Computed values

Within binary-encounter-Bethe (BEB) theory on G0W0 levels//ωB97X-D3(BJ), gaseous Bi(SiH3) (name: (silyl)bismuth) (remark: not checked against measurements) is found to have a ⟨σ_ion v⟩ for Maxwellian electrons at kT_e = 2 eV of 9.2e-16 m³/s, a ⟨σ_ion v⟩ for Maxwellian electrons at kT_e = 3 eV of 5.5e-15 m³/s, a ⟨σ_ion v⟩ for Maxwellian electrons at kT_e = 5 eV of 2.6e-14 m³/s and a ⟨σ_ion v⟩ for Maxwellian electrons at kT_e = 10 eV of 1e-13 m³/s.
Within r²SCAN-D4//ωB97X-D3(BJ), Hf(CH3)F3 + Al(CH3)3 → Hf(CH3)2F2 + Al(CH3)2F (gas-phase ligand exchange) (remark: not checked against measurements) is found to have an enthalpy change from reactants to products at 298 K of 26.1 kJ mol⁻¹.
Within PBEsol ΔSCF on r²SCAN+rVV10 geometries, a B atom (in B2H5; bonded to 3 H and B, and to 2 Pd of the surface; one of 2 alike) of reacted B2H6 (split into B2H5 (on Pd) and H (on Pd)) on pristine palladium (111) substrate (coverage 0.95 per nm²) (remark: not checked against measurements; other products may be lower) is found to have a work-function-corrected B 1s BE shift (adsorbate-free surface Φ added) relative to B bonded to 4 H and B in gas-phase B2H6 of -2.64 eV.
the reaction Mo(CO)6(g) + 6 SiH2I2(g) → MoSi2(s) + 4 SiHI3(g) + 6 CO(g) + 4 H2(g) was studied in ωB97M-V with measured sublimation enthalpies and rev-vdW-DF2's formation energy of the solid (remark: this method missed its lab check), where its reaction enthalpy ΔH at T = 298 K equals 0.49 eV.
Within r2SCAN, La impurity in Cu (space group Fm-3m) (remark: this method missed its lab check on differences between solutes) is found to have an equilibrium activation enthalpy of vacancy-assisted diffusion, with its most stable site as the zero of energy of 1.11 eV.
A surface Ir atom (bonded to 9 Ir, and to 2 C of the adsorbate; 0.2 Å above the adsorbate-free surface's top heavy atom; one of 2 alike) beside the adsorbed product of the step Ru(EtCp)2 → Ru(EtCp)* + EtCp* on pristine iridium (111) substrate (coverage 0.98 per nm²) was studied in r²SCAN+rVV10 (remark: the product may have lower forms), where its shortest Ir–Ir bond equals 2.71 Å, its upper end of the Ir–Ir bond-length range equals 2.87 Å, its shortest Ir–C_ads bond distance equals 2.19 Å and its longest Ir–C bond length to the adsorbate equals 2.20 Å.
the third intermediate in the aqueous cleavage of the B-O bond of B(OH)2-OSi(OH)3 (a cluster model of borosilicate glass) by HF (1 further explicit water, etchant at 1 mol/L, associative path; at this point: adduct) was studied in ωB97M-V/SMD//B3LYP-D4, where its B-O Wiberg bond order (bond to the leaving group) equals 0.48, its partial charge on the central B from IAO population analysis equals 0.98 e, its charge of the departing O atom in the intrinsic atomic orbital basis equals -0.79 e and its Wiberg bond index of the newly formed B–F bond equals 0.74.
The band of the umbrella of CH3 bonded to O (one mode per cell) at the reacting site before the step OMe* → H2C=O* + H* (earlier: OMe is adsorbed alone) on pristine Mo(110) slab (1.1 nm² cell) was studied in r²SCAN+rVV10 (remark: such values missed their lab check in r2SCAN+rVV10), where its harmonic frequency equals 1442 cm-1 and its harmonic vibrational frequency upon H-to-D isotopic substitution equals 1084 cm-1.
Within r2SCAN, the complex formed by an O-site vacancy and substitutional C on the Al site in α-Al2O3 (net spin 1 μB at charge +2 and 0 μB at charge +1) (remark: one charge is never the lowest (negative U); a lower electronic state was found; such energies were too low in their lab check) is found to have a vertical emission energy for recombination of a conduction band electron with the defect in charge state +2 of 2.14 eV and a vertical absorption energy for exciting a valence band electron to the defect at charge +2 of 5.01 eV.
Within DD-PBE0 on HSE06 geometries, N on O's site next to N on O's site in ZrSiO4 (space group I41/amd) (charge -1, spin 1/2, about C1 symmetry, nucleus: O with 1 Si at 1.63 Å and 2 Zr at 2.13 to 2.26 Å, 2.81 Å from the atom with the most spin) (remark: this charge is never the stable one) is found to have an isotropic ¹⁷O HFCC of -3.46 MHz, an anisotropic ¹⁷O hyperfine coupling constant b (A∥ = a + 2b) of -2.74 MHz and a net unpaired spin inside the atomic Voronoi polyhedron of 0.014 electrons.
one Ru atom filling a single Ti vacancy 3.1 Å beneath the Si/Ti-terminated (210) facet of TiSi (axes b < c < a) was studied in BEEF-vdW on rescaled rev-vdW-DF2 geometries (remark: the same calculation in rev-vdW-DF2 missed its lab check on pure metals), where its Ru_Ti defect formation energy with chemical potentials from solid Ru and solid Ti equals 1.18 eV and its ΔE_seg (this site minus the equivalent site at 5.1 Å depth) equals -0.06 eV.
Cd substituting for Al at a c-type threading screw dislocation (TSD) in AlN (space group P63mc) (Burgers vector [0001], line along [0001], lowest core structure found, one defect per 10.0 Å of line) was studied in HSE06 on r²SCAN geometries (remark: the same calculation in r2SCAN missed its lab check in Si), where its binding energy to the dislocation (positive = attractive) at a Fermi level 1.8 eV above the VBM equals 3.04 eV and its binding energy to the dislocation (positive = attractive) at a Fermi level 3.94 eV above the VBM equals 2.78 eV.
one Sc atom filling a single Al vacancy 4.3 Å beneath the Al/Rh-terminated (110) facet of RhAl was studied in rev-vdW-DF2, where its z(Sc) − z(top atoms of clean surface) equals -4.28 Å, its Sc displacement from the ideal lattice site equals 0.03 Å, its distance between Sc and the closest Rh atom equals 2.61 Å, its distance between Sc and the closest Al atom equals 3.00 Å, its Bader net atomic charge Q(Sc) equals 1.43 e and its max. host atom displacement equals 0.10 Å.
An H atom (of a hydroxyl; nearest O at 0.967 and 2.41 Å; its O has In at 2.27 Å (which has 5 O), In at 2.28 Å (5 O), In at 2.29 Å (6 O)) at interstitial H (charge +1; as a hydroxyl; nearest metals In at 2.5 Å, Ga at 2.6 Å, In at 2.7 Å, In at 2.7 Å and In at 2.7 Å) in amorphous indium gallium zinc oxide with an atomic ratio of In:Ga:Zn = 3:1:1 was studied in LAK on r²SCAN geometries (remark: such values missed their lab check, which had only other elements; a learned potential made the glass), where its C_Q(²H) equals 0.303 MHz and its EFG tensor asymmetry equals 0.04.
The reaction HF(g) → HF(surface, split or whole) on rearranged bare monoclinic ZrO2(001) after adsorption of 2.8 HF/nm² (1.07 nm² cell) was studied in rev-vdW-DF2//r²SCAN+rVV10 (remark: not checked against measurements; a rebuilt layer, which a real surface needn't reach), where its mean energy change of the reaction on going from zero to this coverage equals -2.18 eV and its coverage-averaged reaction energy, 0.9 nm⁻² → this coverage equals -2.03 eV.
Within ωB97M-V//ωB97X-D3(BJ), gaseous Mo(CO)4(py)⁺ (cation of: tetracarbonyl(pyridine)molybdenum) is found to have a ground-state 2S + 1 value of 2.